Calculated properties

WB2S4 [#174]
functional: r²SCAN+rVV10
theoretical band gap: 1.73 eV

Ni23Y6(311) slab [#225]
functional: r²SCAN
surface energy: 2.02 J/m²